Computed values

the reaction CH2CH2C(O)CHCCCH* → CH2CH2CO* + CHCCCH* on Ir(100) was studied in rev-vdW-DF2 (remark: close to its periodic image, so may depend on the cell's size; the barrier may be too low, as DFT didn't follow the whole path), where its transition-state C–C bond length for the bond being broken equals 1.99 angstrom, its transition-state imaginary-mode wavenumber with immobile slab atoms, sign dropped equals 309 1/cm, its net QTAIM charge on the adsorbate in the transition state equals -0.93 e and its change in forward activation energy on including zero-point energy equals -0.05 eV.

the CCHCHC(O)CCHCHC* fragmentation step giving CCHCHCO* + CCHCHC* on an Pt(111) slab was studied in rev-vdW-DF2, where its transition-state C–C bond length for the bond being broken equals 1.97 angstrom, its transition-state imaginary-mode wavenumber with immobile slab atoms, sign dropped equals 451 1/cm, its net QTAIM charge on the adsorbate in the transition state equals -0.60 e and its change in forward activation energy on including zero-point energy equals -0.06 eV.

the reaction C2* → 2 C* on Al/Co-terminated CoAl(110) precovered with 14.3 Al per nm² (A = 0.91 nm²) was studied in rev-vdW-DF2 (remark: the barrier may be too high, as the path starts above the reactants' lowest state; the surface itself rearranges), where its transition-state C–C bond length for the bond being broken equals 1.91 angstrom, its transition-state imaginary-mode wavenumber with immobile slab atoms, sign dropped equals 162 1/cm, its net QTAIM charge on the adsorbate in the transition state equals -4.59 e and its change in forward activation energy on including zero-point energy equals -0.07 eV.